Calculated properties

HSE06 on r2SCAN geometries gives substitutional Ta on the Si site at the Si-core 90° Shockley partial in the basal plane of silicon carbide (P63mc) (4H polytype, Burgers vector 1/3⟨1-100⟩, line along ⟨11-20⟩, glide plane (0001), core structure: glide set, with the single-period reconstruction, one defect per 12.3 Å of line) (remark: the same calculation in r2SCAN missed its lab check in Si) an E_b to the dislocation (q = +1, E_b > 0 attractive) of 0.82 eV and an E_b to the dislocation (q = 0, E_b > 0 attractive) of 1.32 eV.

DFT-r2SCAN predicts that interstitial Ni at the perfect 60° dislocation in Si (Fd-3m) (Burgers vector 1/2⟨110⟩, line along ⟨110⟩, glide plane (111), core structure: glide set, with a 5/7 ring and its core atoms paired along the line, one defect per 15.4 Å of line) (remark: this method missed its lab check) has a binding energy to the dislocation (positive = attractive) at a Fermi level 0.21 eV above the VBM of 0.48 eV and a binding energy to the dislocation (positive = attractive) at a Fermi level 0.34 eV above the VBM of 0.48 eV.